Computed values

low quartz (SiO₂), Ga incorporated on the Si sublattice adjacent to Ga incorporated on the Si sublattice (Ga(Si)–Ga(Si)), ground-state structure at each charge state q by DD-r²SCAN (remark: the supercell may bias an open shell's anisotropy; not checked against measurements) -> slope of defect formation energy vs. (001) biaxial tensile strain, charge state -1, Fermi level at VBM -93 meV/%, lowest slope of formation energy vs. tensile strain among defect orientations, uniaxial stress along [100], charge -1, Fermi level at the valence band maximum -58 meV/%, upper limit over orientations of the formation energy vs. tensile strain slope, uniaxial stress along [100], charge -1, Fermi energy at the valence band edge -27 meV/%
beta-Ga₂O₃, Be incorporated on the Ga sublattice adjacent to Sn incorporated on the Ga sublattice (Be(Ga)–Sn(Ga)), ground-state structure at each charge state q by HSE06 (remark: the supercell may bias an open shell's anisotropy; not checked against measurements) -> slope of defect formation energy vs. (001) biaxial tensile strain, charge state +1, Fermi level at VBM 41 meV/%, strain derivative of the defect formation energy under uniaxial tension along [100], charge state +1, Fermi level at the VBM 16 meV/%
monoclinic ZrO₂ in P2₁/c, Y incorporated on the Zr sublattice adjacent to an O-site vacancy (Y(Zr)–V(O)), ground-state structure at each charge state q by HSE06 (remark: the supercell may bias an open shell's anisotropy; not checked against measurements) -> slope of the defect formation energy versus biaxial strain in the (001) plane (tensile positive) for charge state 0 -50 meV/%, strain derivative of the defect formation energy under uniaxial tension along [100], charge state 0 -28 meV/%